{"formula": "In1 La1 Mg1 Sr1", "sg": "F-43m", "xc": "r2SCAN-L", "mean density of states in a window of roughly ±0.4 eV centred on EF [states/eV per atom]": 0.685}
{"formula": "Co1 Mn1 Sb1", "sg": "Fm-3m", "case": "Si-for-Sb substitution (site 1 of 2), 1 of 8 replaced", "xc": "HSE03", "mean density of states in a window of roughly ±0.4 eV centred on EF [states/eV per atom]": 0.357, "spin polarization around the Fermi energy [%]": 5.18, "net magnetic moment of the simulation cell (spin only) [μB]": 39.01, "largest local spin magnetic moment μ_spin [μB]": 3.916}
{"formula": "La3 Sc1 Zn4", "sg": "P4/mmm", "xc": "HSE06 hybrid DFT", "mean density of states in a window of roughly ±0.4 eV centred on EF [states/eV per atom]": 0.821}
{"formula": "Pd2SbTe3", "sg": "P-3", "case": "Nb substituting for Sb, 1 in 6", "xc": "r2SCAN meta-GGA", "mean density of states in a window of roughly ±0.4 eV centred on EF [states/eV per atom]": 0.497}
{"formula": "Y8GaTe4S3", "sg": "R-3m", "case": "Se substituting for Te (site 1 of 2), 1 in 8", "xc": "vdW-DF2", "mean density of states in a window of roughly ±0.4 eV centred on EF [states/eV per atom]": 0.407}
{"formula": "UFe8Al4", "sg": "I4/mmm", "case": "Co substituting for Fe (site 2 of 2), 12.5% Co", "xc": "DFT (PBEsol)", "remark": "doubtful", "mean density of states in a window of roughly ±0.4 eV centred on EF [states/eV per atom]": 1.081, "spin polarization around the Fermi energy [%]": -19.47, "largest local spin magnetic moment μ_spin [μB]": 1.772}
{"formula": "Co3 Ta1 Ti2", "sg": "Imma", "xc": "MGGAC", "mean density of states in a window of roughly ±0.4 eV centred on EF [states/eV per atom]": 0.732}
{"formula": "NbRh2Al", "sg": "P4/mmm", "xc": "DFT-LDA", "mean density of states in a window of roughly ±0.4 eV centred on EF [states/eV per atom]": 0.542}
{"formula": "Ag1 Au4 Pd3 Sn8", "sg": "P-3m1", "xc": "DFT (PBEsol)", "mean density of states in a window of roughly ±0.4 eV centred on EF [states/eV per atom]": 0.370}
{"formula": "NbVC", "sg": "C2/m", "case": "neutral Nb-on-V antisite, 36-atom cell", "xc": "r2SCAN meta-GGA", "mean density of states in a window of roughly ±0.4 eV centred on EF [states/eV per atom]": 0.514}
{"formula": "Ag1 Au3 Bi2 In2 Sn2", "sg": "P3m1", "xc": "vdW-DF3-opt2", "mean density of states in a window of roughly ±0.4 eV centred on EF [states/eV per atom]": 0.424}
{"formula": "Cu1 Pd2 Zr1", "sg": "Pmmn", "case": "Ti-for-Zr substitution, 1 of 8 replaced", "xc": "HISS", "mean density of states in a window of roughly ±0.4 eV centred on EF [states/eV per atom]": 0.325}
{"formula": "TaWCr4", "sg": "F-43m", "xc": "r2SCAN meta-GGA", "mean density of states in a window of roughly ±0.4 eV centred on EF [states/eV per atom]": 1.165}
{"formula": "Al2 La6 O1", "sg": "Fm-3m", "case": "neutral Al-on-La antisite, 36 atoms/cell", "xc": "v2-sregTM", "mean density of states in a window of roughly ±0.4 eV centred on EF [states/eV per atom]": 1.033}
{"formula": "Ni4 Sc1 Zn1", "sg": "F-43m", "case": "neutral Zn-on-Ni antisite, 24 atoms/cell", "xc": "DFT (PBEsol)", "mean density of states in a window of roughly ±0.4 eV centred on EF [states/eV per atom]": 0.699}
{"formula": "La4RuAu3", "sg": "Pmm2", "xc": "r2SCAN+SOC", "mean density of states in a window of roughly ±0.4 eV centred on EF [states/eV per atom]": 0.688}